Computed values

Task: estimate the HSE06 result for Sr2SiAl7 [P-4m2].
Answer: mean density of states in a window of roughly ±0.2 eV centred on E_F 0.238 states/eV per atom

Task: estimate the SOGGA result for Ru2CoAl4 [R-3m] (-2% uniaxial strain along [11-20]).
Answer: mean density of states in a window of roughly ±0.2 eV centred on E_F 0.511 states/eV per atom, strain energy 3.586 meV/atom and uniaxial tensile stress (negative in compression) -3.878 GPa

Task: estimate the PBEsol result for La2NiN2 [I4/mmm].
Answer: mean density of states in a window of roughly ±0.2 eV centred on E_F 0.265 states/eV per atom, shear modulus (VRH average) 56.01 GPa, E_VRH 145.7 GPa, elastic tensor component C11 203.5 GPa, elastic tensor component C12 87.55 GPa and elastic tensor component C13 61.34 GPa

Task: estimate the PBEsol result for AgCu2Al2 [P3m1].
Answer: mean density of states in a window of roughly ±0.2 eV centred on E_F 0.247 states/eV per atom, shear modulus (VRH average) 53.98 GPa, E_VRH 140.5 GPa, elastic tensor component C11 188.2 GPa, elastic tensor component C12 91.87 GPa and elastic tensor component C13 68.43 GPa

Q: What does BLYP give for Fe2CoPd [Cmmm]?
A: The mean density of states in a window of roughly ±0.2 eV centred on E_F is 0.973 states/eV per atom, the mean carrier speed at the Fermi energy is 2.871 10⁵ m/s, the spin polarization around the Fermi energy is -72.01 % and the highest spin moment of any atom is 2.771 μB.

Task: estimate the HSE06 result for Pt6CdAg3 [Pm] (+2.25% biaxial strain in the (010) plane).
Answer: mean density of states in a window of roughly ±0.2 eV centred on E_F 0.424 states/eV per atom and mean biaxial stress (tension positive) 6.912 GPa

Q: What does r2SCAN give for LaRuIrB2 [I-4m2] (on the lattice of LaRuCoB2)?
A: The mean density of states in a window of roughly ±0.2 eV centred on E_F is 0.413 states/eV per atom, the free-carrier plasma energy averaged over all directions is 4.146 eV, the Drude plasma frequency for light polarized in the basal plane is 4.300 eV, the Drude plasma energy ħω_p along the c axis is 3.821 eV, the mean ρ_0 × λ over crystal directions is 14.85 10⁻¹⁶ Ω m² and the (ρλ)_ab is 13.86 10⁻¹⁶ Ω m².

Task: estimate the LDA result for HfPbSe3Te [P3m1] (+1.6% biaxial strain in the (0001) plane).
Answer: mean density of states in a window of roughly ±0.2 eV centred on E_F 0.241 states/eV per atom

Q: What does r2SCAN give for GeNbSi2C3Sn [Cm]?
A: The mean density of states in a window of roughly ±0.2 eV centred on E_F is 0.404 states/eV per atom.

Q: What does PBEsol give for ScRh2PtB [P4/mmm] (on the lattice of ScRh2NiB)?
A: The mean density of states in a window of roughly ±0.2 eV centred on E_F is 0.079 states/eV per atom.

Task: estimate the PBEsol result for Ir7Al [Fm-3m].
Answer: mean density of states in a window of roughly ±0.2 eV centred on E_F 0.769 states/eV per atom, shear modulus (VRH average) 208.1 GPa, E_VRH 521.3 GPa, elastic tensor component C11 553.0 GPa, elastic tensor component C12 249.6 GPa and elastic tensor component C44 257.3 GPa

Q: What does vdW-DF-cx give for Ta2Co [I4/mcm] (+2% biaxial strain in the (110) plane) (remark: doubtful: the average over energy may be far from the value at the Fermi level itself, and can even change the other way)?
A: The mean density of states in a window of roughly ±0.2 eV centred on E_F is 0.884 states/eV per atom.

Task: estimate the PBEsol+D3(BJ) result for BaSbBi [Cmmm] (at 4.5 GPa) (remark: doubtful).
Answer: mean density of states in a window of roughly ±0.2 eV centred on E_F 0.351 states/eV per atom

Q: What does mBEEF give for Cu5Si (pentacopper silicide) [P-62m]?
A: The mean density of states in a window of roughly ±0.2 eV centred on E_F is 0.299 states/eV per atom.

Task: estimate the rVV10 result for Al2N [R-3m].
Answer: mean density of states in a window of roughly ±0.2 eV centred on E_F 0.189 states/eV per atom

Task: estimate the r²SCAN+SOC result for TiIrGa5 [P4/mmm].
Answer: mean density of states in a window of roughly ±0.2 eV centred on E_F 0.433 states/eV per atom